Computed values

compound; system; theory; remark; impurity segregation energy with respect to a substitutional lattice site in bulk NiSi2 (negative if bound) [eV]
Cl substituting for Si at the Σ3 (111)[1-10] symmetric tilt grain boundary in fluorite NiSi2; substituting on the most open Si site, one solute atom per 0.88 nm²; r²SCAN; not checked against measurements; -2.11